First-principles data

## MgZnSnAl2 [I4mm]
PET-OMAD-S (machine-learned potential) results
average volume per atom: 20.3 Å3/atom

## ordered In0.125Al0.875As0.875P0.125 [Cm]
SevenNet-0 (machine-learned potential) results
average volume per atom: 23.8 Å3/atom

## La2Ni3MnSi4 [P-4m2]
hybrid DFT (HSE06) results
average volume per atom: 16.8 Å3/atom

## Ir2As3N [P21]
SevenNet-l3i5 (machine-learned potential) results
remark: doubtful: it relaxed to a cell whose proportions differ from the given one's by over 8%
average volume per atom: 16.8 Å3/atom

## Pb3Sn2CdS6 [C2/m]
DFT-PBEsol results
average volume per atom: 24.0 Å3/atom

## YZrNO2 [I2_12_12_1]
SevenNet-0 (machine-learned potential) results
average volume per atom: 13.7 Å3/atom

## SnSi4 [I-4m2], -2% biaxial strain in the (001) plane
DFT-PBEsol results
average volume per atom: 22.0 Å3/atom

## Rb2CuAuC4 [P4/mmm]
r2SCAN+D3(BJ) results
average volume per atom: 24.9 Å3/atom